{"compound": "PtCoSi", "space_group": "F4̄3m, no. 216", "method": "PBEsol", "θ_D from the mean sound velocity [K]": 367.3}
{"compound": "Cs₂PbBr₄", "space_group": "C2/m, no. 12", "method": "PBEsol", "θ_D from the mean sound velocity [K]": 126.0}
{"compound": "GaIn₃P₃Sb", "space_group": "Cm, no. 8", "method": "PET-OMat-S (machine-learned potential)", "θ_D from the mean sound velocity [K]": 259.9}
{"compound": "SnTaNbS4O2", "space_group": "Cm", "method": "SevenNet-0 (machine-learned potential)", "θ_D from the mean sound velocity [K]": 239.4}
{"compound": "KRbNa₂Cd₂Te₄", "space_group": "C222, no. 21", "method": "PET-OMAD-S (machine-learned potential)", "θ_D from the mean sound velocity [K]": 124.2}
{"compound": "Ba2AgAs", "space_group": "R3m", "method": "PBEsol", "θ_D from the mean sound velocity [K]": 147.3}
{"compound": "Hf₂TaNbC₄", "space_group": "P2/m, no. 10", "method": "PBEsol", "θ_D from the mean sound velocity [K]": 611.3}
{"compound": "Ba₄NaCuO₆", "space_group": "C2/m, no. 12", "method": "MACE-MPA-0 (machine-learned potential)", "θ_D from the mean sound velocity [K]": 302.3}
{"compound": "Rb₂InBiBr₆", "space_group": "R3, no. 146", "method": "PBEsol", "θ_D from the mean sound velocity [K]": 105.7}
{"compound": "Ti₃Ga₅", "space_group": "Pmmm, no. 47", "method": "PBEsol", "θ_D from the mean sound velocity [K]": 443.4}
{"compound": "Ag₃VS₃Se", "space_group": "R3m, no. 160", "method": "PBEsol", "θ_D from the mean sound velocity [K]": 183.7}
{"compound": "CaMgSe₂", "space_group": "P4/mmm, no. 123", "method": "PBEsol", "θ_D from the mean sound velocity [K]": 353.1}